{"compound": "Fe at the coincidence interface of Cu(111) with Ta-terminated WC-type TaN(0001)", "system": "most stable site, one solute atom per 0.66 nm², matched at 4:3 surface cells, rotated by 30°, TaN strained by -0.6% and -0.6%", "method": "r2SCAN", "remark": "an idealized interface, with no sites tried inside the TaN", "shortest Fe–Cu interatomic distance involving the solute [Å]": 2.38, "shortest Fe–Ta interatomic distance involving the solute [Å]": 2.50, "net atomic charge of the Fe solute (Bader) [e]": 0.16, "atomic magnetic moment of the Fe solute, Hirshfeld partitioning [Bohr magnetons]": 2.74, "V_Voronoi of the Fe solute [Å³]": 12.7}